Simulation summary

rev-vdW-DF2 gives one Ir atom filling a single Nb vacancy 0.7 Å beneath the Si-terminated (101̄2) facet of NbSi₂ a height of the iridium atom over the uppermost atoms of the pristine surface of -1.03 angstrom, an off-center displacement of Ir of 0.29 angstrom, a shortest Ir–Si distance of 2.42 angstrom, a shortest Ir–Nb distance of 3.01 angstrom, a net Bader charge of Ir of -1.30 e and a maximal displacement magnitude among host atoms of 0.43 angstrom.
rev-vdW-DF2 gives Ir substituting for one Al atom at a depth of 5.3 Å in Al-terminated Al₃Ta(110) a height of the iridium atom over the uppermost atoms of the pristine surface of -5.37 angstrom, an off-center displacement of Ir of 0.03 angstrom, a shortest Ir–Al distance of 2.63 angstrom, a shortest Ir–Ta distance of 2.89 angstrom, a net Bader charge of Ir of -3.07 e and a maximal displacement magnitude among host atoms of 0.14 angstrom.
rev-vdW-DF2 predicts that Ir substituting for one Mo atom at a depth of 1.7 Å in Si-terminated hexagonal MoSi₂(101̄1) has a height of the iridium atom over the uppermost atoms of the pristine surface of -1.93 angstrom, an off-center displacement of Ir of 0.27 angstrom, a shortest Ir–Si distance of 2.45 angstrom, a net Bader charge of Ir of -1.30 e and a maximal displacement magnitude among host atoms of 0.26 angstrom.
rev-vdW-DF2 gives Ir-substituted θ-CuAl₂(001) (Al-terminated, one Al → Ir, site depth 4.7 Å) a height of the iridium atom over the uppermost atoms of the pristine surface of -4.79 angstrom, an off-center displacement of Ir of 0.36 angstrom, a shortest Ir–Al distance of 2.46 angstrom, a shortest Ir–Cu distance of 2.72 angstrom, a net Bader charge of Ir of -2.09 e and a maximal displacement magnitude among host atoms of 0.29 angstrom.